Crystal; System; Functional; Remark; Result
amorphous silicon oxycarbide with 9% C and no H (modelled as Si42C10O64); reaction Si-O + HF → Si-F + H-O of one molecule with one Si-O bond, at one 1.63 Å bond picked as typical, with the attacked Si bonded to 4 O, and the leaving O to 2 Si at an angle of 134° to the bond; transition-state theory on r²SCAN+rVV10; "not checked against measurements; the glass is a bond-switching model; the attacked bond doesn't fully break; no tunnelling or back reaction"; "log10 of the pre-exponential factor in s⁻¹ at 25 °C, including the zero-point contribution 13.5; intrinsic rate constant at 400 °C with the molecule in place at the bond (log10 of the value in s⁻¹) 4.4; reaction rate per bond at 400 °C in equilibrium with a gas reservoir at 1 bar (log10 of the value in s⁻¹) 0.1; log10 of the pre-exponential factor in s⁻¹ at 400 °C, including the zero-point contribution 13.0; intrinsic rate constant at 900 °C with the molecule in place at the bond (log10 of the value in s⁻¹) 7.9; reaction rate per bond at 900 °C in equilibrium with a gas reservoir at 1 bar (log10 of the value in s⁻¹) 2.4"
porous organosilicate glass (SiCOH) with two methyl groups to three Si (modelled as Si27C18O45H54); reaction Si-O + HF → Si-F + H-O of one molecule with one Si-O bond, at one 1.62 Å bond picked as typical, with the attacked Si bonded to 3 O and 1 C, and the leaving O to 2 Si at an angle of 139° to the bond; transition-state theory on r²SCAN+rVV10; "not checked against measurements; the glass is a bond-switching model; the highest of 2 saddles; rough, as the saddle's unstable mode wasn't resolved; no tunnelling or back reaction"; "log10 of the pre-exponential factor in s⁻¹ at 25 °C, including the zero-point contribution 12.2; intrinsic rate constant at 400 °C with the molecule in place at the bond (log10 of the value in s⁻¹) 1.3; reaction rate per bond at 400 °C in equilibrium with a gas reservoir at 1 bar (log10 of the value in s⁻¹) -1.7; log10 of the pre-exponential factor in s⁻¹ at 400 °C, including the zero-point contribution 11.9; intrinsic rate constant at 900 °C with the molecule in place at the bond (log10 of the value in s⁻¹) 5.7; reaction rate per bond at 900 °C in equilibrium with a gas reservoir at 1 bar (log10 of the value in s⁻¹) 1.4"
amorphous phase of Al2O3; reaction Al-O + CH3OH → Al-OCH3 + H-O of one molecule with one Al-O bond, for one 1.91 Å Al–O linkage taken as typical, its attacked Al having 5 bonds to O and its outgoing O bridging 4 Al at 91°, 92° and 156° to the linkage; transition-state theory on r²SCAN+rVV10; "not checked against measurements; a learned potential made the glass; other bonds change too; the attacked bond doesn't fully break; no tunnelling or back reaction"; "log10 of the pre-exponential factor in s⁻¹ at 25 °C, including the zero-point contribution 15.0; log10 of the pre-exponential factor in s⁻¹ at 400 °C, including the zero-point contribution 14.0; log10 of the pre-exponential factor in s⁻¹ at 900 °C, including the zero-point contribution 13.7"
a-C:H with a hydrogen content of 36 at.% (simulation cell C96H54); reaction C=C + H2O → C(OH)-CH of one molecule with one C=C bond, at one 1.34 Å bond picked as typical, with the attacked C bonded to 1 H and 2 C, and the double bond's other C to 1 H and 2 C at angles of 119° and 121° to the bond; transition-state theory on r²SCAN+rVV10; "not checked against measurements; the glass is a bond-switching model; no tunnelling or back reaction"; log10 of the pre-exponential factor in s⁻¹ at 900 °C, including the zero-point contribution 13.1
amorphous phase of SiO2; reaction Si-O + H2 → Si-H + H-O of one molecule with one Si-O bond, single typical site: bond length 1.63 Å, Si under attack with 4 O neighbors, departing O with 2 Si neighbors and a bond angle of 142°; transition-state theory on r²SCAN+rVV10; "not checked against measurements; a learned potential made the glass; no tunnelling or back reaction"; log10 of the pre-exponential factor in s⁻¹ at 900 °C, including the zero-point contribution 9.1
amorphous SiOCN with 11% H (modelled as Si40O40N18C10H14); reaction Si-N + HCl → Si-Cl + H-N of one molecule with one Si-N bond, at one 1.72 Å bond picked for a low transition state, with the attacked Si bonded to 1 O and 3 N, and the leaving N to 1 H and 2 Si at angles of 116° and 116° to the bond; transition-state theory on r²SCAN+rVV10; "not checked against measurements; the glass is a bond-switching model; the highest of 2 saddles; the attacked bond doesn't fully break; no tunnelling or back reaction"; log10 of the pre-exponential factor in s⁻¹ at 900 °C, including the zero-point contribution 13.0
amorphous phase of ZrO2; reaction Zr-O + H2 → Zr-H + H-O of one molecule with one Zr-O bond, single 2.07 Å bond picked for low TS energy, attacked Zr 6-fold coordinated by O, leaving O 3-fold coordinated by Zr with its other bonds at 126° and 129° to this one; transition-state theory on r²SCAN+rVV10; "not checked against measurements; a learned potential made the glass; other bonds change too; the attacked bond doesn't fully break; a higher saddle may lie on the way; no tunnelling or back reaction"; "log10 of the pre-exponential factor in s⁻¹ at 25 °C, including the zero-point contribution 13.9; log10 of the pre-exponential factor in s⁻¹ at 400 °C, including the zero-point contribution 13.2; log10 of the pre-exponential factor in s⁻¹ at 900 °C, including the zero-point contribution 12.9"
amorphous phase of Si2N2O; reaction Si-N + HF → Si-F + H-N of one molecule with one Si-N bond, attack at the Si of one SiN4 unit, 1.75 Å bond taken as typical, leaving N shared by 3 Si at 109° and 121° to this bond; transition-state theory on r²SCAN+rVV10; "not checked against measurements; a learned potential made the glass; the attacked bond doesn't fully break; no tunnelling or back reaction"; "log10 of the pre-exponential factor in s⁻¹ at 25 °C, including the zero-point contribution 14.0; intrinsic rate constant at 400 °C with the molecule in place at the bond (log10 of the value in s⁻¹) -1.4; reaction rate per bond at 400 °C in equilibrium with a gas reservoir at 1 bar (log10 of the value in s⁻¹) -5.6; log10 of the pre-exponential factor in s⁻¹ at 400 °C, including the zero-point contribution 13.1; intrinsic rate constant at 900 °C with the molecule in place at the bond (log10 of the value in s⁻¹) 4.5; reaction rate per bond at 900 °C in equilibrium with a gas reservoir at 1 bar (log10 of the value in s⁻¹) -0.9"
methyl-terminated OSG (SiCOH) with Me/Si = 1.0 (Si22C22O33H66 cell); reaction Si-O + H2O → Si-OH + H-O of one molecule with one Si-O bond, for one representative 1.63 Å Si–O bond, attacked Si coordinated by 3 O and 1 C, leaving O by 2 Si, Si–O–Si angle 148°; transition-state theory on r²SCAN+rVV10; "not checked against measurements; the glass is a bond-switching model; rough, as the saddle's unstable mode wasn't resolved; no tunnelling or back reaction"; log10 of the pre-exponential factor in s⁻¹ at 900 °C, including the zero-point contribution 12.2
hydrogenated amorphous silicon carbonitride (SiCN:H) with 39% H (modelled as Si36N22C28H54); reaction Si-N + NH3 → Si-NH2 + H-N of one molecule with one Si-N bond, at one 1.72 Å bond picked as typical, with the attacked Si bonded to 2 N and 2 C, and the leaving N to 3 Si at angles of 113° and 121° to the bond; transition-state theory on r²SCAN+rVV10; "not checked against measurements; the glass is a bond-switching model; the attacked bond doesn't fully break; a higher saddle may lie on the way; no tunnelling or back reaction"; "log10 of the pre-exponential factor in s⁻¹ at 25 °C, including the zero-point contribution 11.1; intrinsic rate constant at 400 °C with the molecule in place at the bond (log10 of the value in s⁻¹) -9.0; reaction rate per bond at 400 °C in equilibrium with a gas reservoir at 1 bar (log10 of the value in s⁻¹) -11.2; log10 of the pre-exponential factor in s⁻¹ at 400 °C, including the zero-point contribution 10.2; intrinsic rate constant at 900 °C with the molecule in place at the bond (log10 of the value in s⁻¹) -1.1; reaction rate per bond at 900 °C in equilibrium with a gas reservoir at 1 bar (log10 of the value in s⁻¹) -4.2"
amorphous phase of La2Si2O7; reaction La-O + H2O → La-OH + H-O of one molecule with one La-O bond, one typical reaction site, bond length 2.43 Å, first shell of the attacked La: 8 O, of the leaving O: 1 Si and 2 La at 108° and 157° to the bond; transition-state theory on r²SCAN+rVV10; "not checked against measurements; a learned potential made the glass; other bonds change too; rough, as the saddle's unstable mode wasn't resolved; no tunnelling or back reaction"; "log10 of the pre-exponential factor in s⁻¹ at 25 °C, including the zero-point contribution 13.3; log10 of the pre-exponential factor in s⁻¹ at 400 °C, including the zero-point contribution 13.0; log10 of the pre-exponential factor in s⁻¹ at 900 °C, including the zero-point contribution 13.0"
amorphous SiO2 with one OH group per six Si atoms (Si36O75H6 model); reaction Si-O + HF → Si-F + H-O of one molecule with one Si-O bond, single typical site: bond length 1.62 Å, Si under attack with 4 O neighbors, departing O with 2 Si neighbors and a bond angle of 131°; transition-state theory on r²SCAN+rVV10; "not checked against measurements; the glass is a bond-switching model; the attacked bond doesn't fully break; no tunnelling or back reaction"; log10 of the pre-exponential factor in s⁻¹ at 900 °C, including the zero-point contribution 13.2